Computed values

interstitial O in amorphous In-Ga-O with an In/Ga atomic ratio of 1/5, site relaxing to a peroxide at q = 0, first O: d(O–Ga) = 1.97, 2.01 Å, second O: d(O–Ga) = 1.95 Å, d(O–In) = 2.23 Å; HISS (remark: a learned potential made the glass; not checked against measurements, and a related check on crystals missed; a single hole may be bound too weakly; one site in one model); effective correlation energy U -1.02 eV